{"formula": "Zr(OH)2S", "sg": "P4mm", "xc": "r2SCAN+rVV10", "magnetization M [μ_B/atom]": 0.0}
{"formula": "Sr2ZnF6", "sg": "R-3", "xc": "r²SCAN", "magnetization M [μ_B/atom]": 0.0}